First-principles data

We ran mTASK on the neutral C vacancy in HgC4N2H4Br2 (C2/m) (26-atom cell) and found that its maximum site-projected spin moment is 0.873 Bohr magnetons.
We ran DFT (PBEsol) on CsFeF4 (Pbcm) (remark: not the ground state) and found that its maximum site-projected spin moment is 4.005 Bohr magnetons.
We ran DFT (r2SCAN) on Sr2CoTcO6(100) surface (I4/m) (8.2 Å film) (remark: not the ground state) and found that its maximum site-projected spin moment is 2.703 Bohr magnetons.
We ran hybrid DFT (HSE06) on Co3PtNi2(11-20) surface (P3m1) (6.4 Å film) and found that its maximum site-projected spin moment is 2.360 Bohr magnetons.